First-principles data

PET-OMAD-S (machine-learned potential) run on CdAlBiSe [R3m] (remark: without LO-TO splitting) finished: highest optical phonon frequency at Γ = 329 1/cm
r²SCAN+D4 run on BeMgSe2 [P-4m2] finished: volume = 21.3 Å3/atom
DFT-PBEsol run on Ti3W3Ge2Si [P-62m] finished: heat of formation = -0.44 eV/atom
rVV10 run on TiNBr [R-3m], -3% uniaxial strain along [11-20] finished: calculated lowest direct band-gap energy E_dir = 1.089 eV